Simulation summary

AlSiAsSe (space group No. 156) by HSE06 -> calculated band gap 1.51 eV
IrNiMg2 (space group No. 225) by r2SCAN -> calculated band gap 0.00 eV
BiAu2Sb3 (space group No. 148) by HSE06 -> calculated band gap 0.00 eV
RhRuY4 (space group No. 15) by r2SCAN -> calculated band gap 0.00 eV
ThSiO4 (space group I41/amd) by HSE06 -> calculated band gap 6.92 eV
NiRu3Al4 (space group Pmmm) by r2SCAN -> calculated band gap 0.00 eV
C16H26Cl2CoN2O2 (space group P-1) by HSE06 -> calculated band gap 3.89 eV
Os2RbO8 (space group No. 2) by HSE06 -> calculated band gap 0.00 eV
Sn2ZnCdCu4S8 (space group No. 111) by HSE06 -> calculated band gap 1.14 eV
Fr5AgCl4 (space group I4/mmm) by r2SCAN+rVV10 -> calculated band gap 1.22 eV
Rb2SrCeS4 (space group P2/m) by HSE06 -> calculated band gap 2.04 eV
Sr2CrBr6 (space group P21/c) by HSE06 -> calculated band gap 2.94 eV
C28H18Cl6 (space group No. 2) by HSE06 -> calculated band gap 4.55 eV
CuZr4S8 (space group F-43m) by r2SCAN -> calculated band gap 0.00 eV
BaGeP (space group No. 51) by r2SCAN+rVV10 -> calculated band gap 0.00 eV
SnInBiO6 (space group No. 102) by HSE06 -> calculated band gap 1.32 eV
ZnIrFeV (space group No. 216) by HSE06 -> calculated band gap 0.00 eV
Nb5Sr5O17 (space group No. 58) by HSE06 -> calculated band gap 0.00 eV
Ga2CaSb2O7 (space group No. 155) by HSE06 -> calculated band gap 4.26 eV
VPd2Te4 (space group No. 12) by r2SCAN -> calculated band gap 0.00 eV
Cd2KRb2Cl7 (space group No. 139) by r2SCAN+rVV10 -> calculated band gap 3.22 eV
Sc2TiSe4 (space group C2/m) by HSE06 -> calculated band gap 1.05 eV
KFeMo2O8 (space group C2/c) by HSE06 -> calculated band gap 3.89 eV
BaAg2SnSe3S (space group P1) by HSE06 -> calculated band gap 0.98 eV
TlGaSe2O8 (space group No. 12) by HSE06 -> calculated band gap 4.55 eV
SrGeV2O8 (space group No. 15) by HSE06 -> calculated band gap 4.73 eV
C13H16BF2NO3 (space group No. 1) by HSE06 -> calculated band gap 3.18 eV
Mg2V3O8 (space group P63mc) by HSE06 -> calculated band gap 2.48 eV
Hg3GeO2F6 (space group No. 164) by HSE06 -> calculated band gap 3.57 eV
Ni2ScSbO6 (space group R3) by GW (G0W0 from r2SCAN) -> calculated band gap 3.92 eV
YLaAs2 (space group No. 166) by HSE06 -> calculated band gap 0.00 eV
Na8SiSb4 (space group No. 227) by r2SCAN+rVV10 -> calculated band gap 0.39 eV